Crystal, Symmetry, Case, Method, Remark, Result
Al(N(CH3)2)F2 adsorbed on Al/Rh-terminated RhAl(110), -, -, detailed balance with unit sticking on optB88-vdW//rev-vdW-DF2, the same calculation in rev-vdW-DF2 missed its lab check on binding energies, log10 of the thermal desorption rate constant k_des in s⁻¹ at 200 °C -7.7; log10 of the thermal desorption rate constant k_des in s⁻¹ at 300 °C -3.2; log10 of the thermal desorption rate constant k_des in s⁻¹ at 400 °C 0.0
gas-phase reaction La(tBu)3 → LaH(tBu)2 + Me2C=CH2, -, -, transition-state theory on ωB97M-V//PBE0-D3(BJ), not checked against measurements; the saddle lies below the separated products, log10[k∞(200 °C)/s⁻¹] 7.1; log10[k∞(300 °C)/s⁻¹] 8.2; log10[k∞(400 °C)/s⁻¹] 8.9
clean Si(100)-p(2×2) buckled-dimer surface after addition of 6.8 HF per nm², -, "recoil ejection of SiF3 from the surface, recoil group: whole SiF3, direction: outward normal, surface attachment: 1 Si-Si bond, depth of group's Si below highest atom: 1.17 Å, cell: 1.18 nm², temperature: 0 K", r²SCAN, -, length of its Si-Si bond to the surface (before the kick) 2.31 Å; mean Si-F bond length within the group (before the kick) 1.59 Å; Σq_Bader of the group before the kick -0.37 e
CH3 on CO-precovered Rh(111) (9.9 CO/nm²), -, supercell area of 1.01 nm², rev-vdW-DF2, this method missed its lab check on clean surfaces, adsorption energy E_ads (negative = bound) -1.66 eV; weakening of adsorption relative to the clean surface (positive if weaker) 0.47 eV
a-Al2O3 (7.2 OH/nm²), -, "GaCl3 adsorbed on a full inhibitor layer of (dimethylamino)trimethylsilane (bound by SiMe3(NMe2) + H* → SiC3H9* + C2H7N; 2.7 per nm²), at a gas pressure of 10 Pa, in a 1.11 nm² simulation cell", transition-state theory on HSE06-D3(BJ)//r²SCAN+rVV10, not checked against measurements; one patch of a glass that a learned potential made; the slab has a lower form; with estimated vibrations, "log10(equilibrium coverage) of the molecularly adsorbed species at 250 °C, as a fraction of sites and with reactions neglected -0.5"
HCO adsorbed on the Mo(110) surface with 2.3 preadsorbed Cp ligands per nm², -, supercell area of 1.75 nm², rev-vdW-DF2, this method missed its lab check on clean surfaces, "energy of formation from CH4(g), H2O(g) and H2(g) 0.29 eV"
SrTiO3-based perovskite alloy with 1 La on the Sr sublattice and 1 Al on the Ti sublattice per 4 formula units, -, "lowest arrangement found, (111) film at 0% biaxial strain, space group P1, pseudocubic axes a ≤ b ≤ c, single domain at 0 K and fixed strain", GGA-PBEsol, "the same calculation in r2SCAN+rVV10 missed its lab check; functionals disagree on how polar it is; for one orientation of the dopants; seems to include a switch that may be irreversible; the cell is polar, so this may be a frozen ferroelectric's response; omits the quantum motion that keeps real SrTiO3 non-polar", "effective out-of-plane k value over ±1 MV/cm 125; field-induced polarization perpendicular to the film at 1 MV/cm, for the stiffer field polarity 6.95 μC/cm²; energy stored per unit volume at a through-thickness field of 1 MV/cm of the stiffer polarity 3.25 J/cm³"
Ni(tmeda) adsorbed on Si-terminated NiSi2(111), -, tmeda: tetramethylethylenediamine, RPBE//rev-vdW-DF2, the same calculation in rev-vdW-DF2 missed its lab check, "formation energy referenced to solid Ni and gas-phase CH4, NH3 and H2 6.70 eV"
the aqueous equilibrium [Cu(H2O)4]⁺ + CHN4⁻ ⇌ [Cu(CHN4)(H2O)2] + 2 H2O, -, "ligand, in any protonation state: tetrazolate", PBE0-D3(BJ)/SMD//B3LYP-D4 with no outer waters, the same calculation in ωB97M-V/SMD missed its lab check; the method's mean absolute error on like measurements is 8.8 log units; a structure keeps a stray imaginary mode, lg K for complex formation at 25 °C 10.1
RuAl, "Pm-3m, No. 221", "uniaxial tension along [100] superimposed on a constant hydrostatic tensile stress of 2 GPa, other stress components relaxed, stress and strain relative to the hydrostatic state", GGA-PBEsol, not checked against measurements, "theoretical tensile strength, taken at the first true-stress peak 22.7 GPa; engineering strain corresponding to the ideal tensile strength 15 %"
Co/Si-terminated CoSi2(110) with adsorbed SiHCH3, -, -, r²SCAN+rVV10//rev-vdW-DF2, the same calculation in rev-vdW-DF2 missed its lab check, "energy of formation from CH4(g), SiH4(g) and H2(g) -0.83 eV"
"C vacancy close to the SiO2/4H-SiC interface, SiO2 covering both polar faces of the 4H-SiC", -, "depth 3.1 Å in 4H-SiC from interface 2, C-face (000-1) 4H-SiC/SiO2, 4-fold Si-coordinated site", TASK, one site in one model; the carrier is trapped on other atoms nearby; the same calculation in HSE06 missed its lab check, position of the +1/0 charge transition level relative to the valence-band maximum of 4H-SiC 0.70 eV; position of the 0/-1 charge transition level relative to the valence-band maximum of 4H-SiC 2.39 eV
clean Ru(0001) single-crystal surface, -, "ordered monolayer of the thiol C11H22S (R-SH → RS* + ½ H2, R = undec-10-enyl), grafting density 3.97 molecules/nm², 1 per simulation cell", optB88-vdW on rev-vdW-DF2 geometries, not checked against measurements, monolayer formation energy per molecule from the uncoated substrate and the vapor (negative values favorable) -3.21 eV
"fluorinated monoclinic ZrO2(-111), with 18.0 F per nm²", -, "reaction Zr* + F* + HI(g) → ZrI* + HF(g) at a top Zr atom (originally bonded to already come out onto the surface, 6.4 Å from its site, and has 6 F), in a rebuilt form of the surface, 1.33 nm² cell", r²SCAN+rVV10, "not checked against measurements; the surface has many rebuilt forms, and lower ones may exist; the surface is metastable, as it has a lower form", ligand uptake energy (negative = exothermic) 0.33 eV
the aqueous equilibrium [Al(C2H7O7P2)(H2O)4]²⁺ + H2O ⇌ [Al(C2H6O7P2)(H2O)5]⁺ + H⁺, -, "ligand, in any protonation state: 1-hydroxyethane-1,1-diphosphonate", r²SCAN-D4/SMD//B3LYP-D4 with 12 explicit outer waters, the same calculation in ωB97M-V/SMD missed its lab check; the method's mean absolute error on like measurements is 2.6 log units, acid dissociation constant (pKa) at 25 °C -0.3
gaseous PdH(acac), -, name: (acetylacetonato)hydridopalladium, B2GP-PLYP-D3(BJ)//ωB97X-D3(BJ), not checked against measurements, vertical IE 8.57 eV; IE_ad (rearranged cation structure) 6.66 eV; vertical electron affinity EA_v 1.23 eV; EA (adiabatic) 1.62 eV; vertical detachment energy (VDE) of the anion 2.30 eV